We ran r2SCAN on interstitial P at the Σ7 (321)[-111] symmetric tilt grain boundary in bcc W (one P atom per 0.38 nm² of boundary, pulled along its normal at 0 K with the lateral lattice held, 60-site bicrystal 5.5 Å across at its narrowest with boundaries 13 Å apart, strain counted from the clean bicrystal's length) and found that its distance between the W-W neighbours that the load stretches most (at the highest stress) is 3.93 Å, its radius of the largest void, to the nearest nucleus (at the highest stress) is 2.6 Å and its largest lateral slip between neighbouring atoms (at the highest stress) is 0.5 Å.